Calculations on In on Si's site near the interface of amorphous SiO2 on amorphous InGaZnO4 (model 2) (5.7 Å into the amorphous SiO2 from interface 1, at a site bonded to 4 O) with HISS (remark: one site in one model; shallow levels aren't counted) yield a q(EF = E_VBM), a-InGaZnO4 of 1 e and a stable defect charge for the Fermi level at the bottom of the conduction band of amorphous InGaZnO4 of -1 e.
Calculations on O-deficient site (V_O) with added N close to the a-Al2O3/a-InGaZnO4 interface (1.6 Å into the a-InGaZnO4 from interface 2) with HISS (remark: one site in one model; shallow levels aren't counted; includes a wider rearrangement of the stack; a more oxidized form may be more stable) yield a q(EF = E_VBM), a-InGaZnO4 of 5 e.
Calculations on a Ga vacancy containing extra H near the interface of amorphous HfO2 on amorphous InGaZnO4 (1.0 Å into the a-InGaZnO4 from interface 1) with DFT (r2SCAN) (remark: one site in one model; shallow levels aren't counted; the defect moves or rebonds away from this site; includes a wider rearrangement of the stack; a broken-symmetry spin state; its depth differs with its charge) yield a q(EF = E_VBM), a-InGaZnO4 of 4 e and a stable defect charge for the Fermi level at the bottom of the conduction band of amorphous InGaZnO4 of -2 e.